The (110) surface of Y5Ag in P4/mmm (10.0 Å film) was studied in WC (remark: doubtful: it includes the strain energy of another functional's geometry), where its E_surf equals 1.0 J/m2. Within DFT-PBEsol, the (100) surface of TmVO4 in I41/amd (3.5 Å film) is found to have an average nearest-neighbour interatomic distance of 1.793 angstrom, a geometric slab thickness excluding atomic radii of 2.503 angstrom and a separation of the closest pair of atoms of 1.695 angstrom. Within hybrid DFT (HSE06), Si substituting for In in InNbO4 in Pnc2 (1 in 4) is found to have a calculated maximum gap around the Fermi energy of 3.070 eV, a calculated occupied-unoccupied gap of 0.806 eV, a net magnetic moment of the simulation cell (spin only) of 1 μ_B and a largest on-site spin moment of 0.512 μ_B. A neutral Mo-site vacancy (VMo) in a sheet of HfMo2O8 (calculated in a cell of 33 atoms) was studied in DFT (r2SCAN) (remark: doubtful), where its EA equals 7.1 eV. Within DFT (r2SCAN), a (10-10)-oriented surface of YScO2 in #166 (slab thickness = 10.2 Å) is found to have a work function of 3.0 eV. Ca-site Y (YCa) in RbCaH3 in #221 (1 of 8 replaced) was studied in DFT-PBEsol, where its substitutional energy equals 0.8 eV. Within rev-vdW-DF2, Pt-site Pb (PbPt) in Pt2Si3 in #194 (1 of 12 replaced) is found to have a D(E) averaged from about 0.4 eV below to about 0.4 eV above E_F of 0.299 states/eV per atom. A (100)-oriented surface of V7Rh in #139 (slab thickness = 6.3 Å) was studied in DFT (r2SCAN), where its D(E) averaged from about 0.2 eV below to about 0.2 eV above E_F equals 1.282 states/eV per atom. Within DFT (r2SCAN), neutral antisite Ni on the Zr sublattice (NiZr) in Zr3PdNiCuAl3 in #174 (calculated in a cell of 27 atoms) is found to have a D(E) averaged from about 0.4 eV below to about 0.4 eV above E_F of 0.607 states/eV per atom. Within vdW-DF2, a (10-10)-oriented surface of ScZrIn in #194 (slab thickness = 17.3 Å) is found to have a work function of 3.9 eV. InGa2BAs4 in #160 was studied in hybrid DFT (HSE06), where its D(E) averaged from about 0.4 eV below to about 0.4 eV above E_F equals 0.026 states/eV per atom. A (11-20)-oriented surface of InBiTe2 in #160 (slab thickness = 11.0 Å) was studied in hybrid DFT (HSE06), where its average nearest-neighbour interatomic distance equals 2.993 angstrom, its geometric slab thickness excluding atomic radii equals 9.233 angstrom and its separation of the closest pair of atoms equals 2.919 angstrom.